First-principles data

At the r2SCAN+rVV10 level, a surface Zr atom (bonded to 6 O, and to F of the adsorbate; 1.1 Å below the adsorbate-free surface's top heavy atom) beside intact adsorbed XeF2 on bare monoclinic ZrO2(-111) (coverage 0.75 per nm²) (remark: at best metastable, as a reacted form is lower) shows a distance from Zr to its nearest bonded O neighbour of 2.07 Å, a longest Zr-O bond distance of 2.32 Å and a bond length between surface Zr and adsorbate F of 2.29 Å.